Calculated properties

DFT-r2SCAN gives monoclinic HfO2 (P21/c) a magnetic moment of 0.00 μB/atom.
r²SCAN+rVV10 predicts that AlGe2As (P2221) has a magnetic moment of 0.00 μB/atom.
DFT-r2SCAN predicts that BaTi₃O₇ (C2/m) has a magnetic moment of 0.00 μB/atom.
DFT-HSE06 gives YCu2O4 (C2/c) a magnetic moment of 0.00 μB/atom.